When Pt5IrSi3 (Amm2) is calculated with HSE, the computed bandgap energy is 0.00 eV. When ZnAl2GeO6 (R3) is calculated with QSGW, the computed bandgap energy is 7.43 eV. We ran optB88-vdW on Mo₃V₄Zr (P4/mmm, #123) and found that its computed bandgap energy is 0.00 eV. When CoGa (P2₁3, #198) is calculated with r2SCAN+rVV10, the computed bandgap energy is 0.00 eV. We ran rev-vdW-DF2+SOC on Cu₂Ta₃TiV₂ (Pmm2, #25) and found that its computed bandgap energy is 0.00 eV. We ran HSE on Au₄LiNi (P4/mmm, #123) and found that its computed bandgap energy is 0.00 eV. When Cd₃SSe₂ (I4̄m2, #119) is calculated with r2SCAN0, the computed bandgap energy is 2.51 eV. We ran HSE on TaIr (P4/mmm) (+1.5% uniaxial strain along [100], other dimensions held) and found that its computed bandgap energy is 0.00 eV. When L12 TiPd3 (Pm-3m) (-3% uniaxial strain along [111]) is calculated with LAK, the computed bandgap energy is 0.00 eV. We ran SCAN0 on Al₅As₃GaP₃ (Pmm2, #25) and found that its computed bandgap energy is 2.70 eV. We ran HSE on Ca3BAsO3 (P63/mmc) and found that its computed bandgap energy is 3.06 eV. We ran HSE on AuLaPd₂ (P4/mmm, #123) and found that its computed bandgap energy is 0.00 eV. When ordered ZrS₀.₅Se₀.₅Te (P3m1, #156) is calculated with rVV10, the computed bandgap energy is 0.00 eV. When AtH₄N (Imm2, #44) ((001) in-plane biaxial strain of -1%) is calculated with GGA-PBEsol, the computed bandgap energy is 2.98 eV. We ran BLYP on NbPt₂ (Immm, #71) (under +1.5% shear between [100] and [001]) and found that its computed bandgap energy is 0.00 eV. When AlSiY (Cmcm, #63) is calculated with GGA-PBEsol, the computed bandgap energy is 0.00 eV.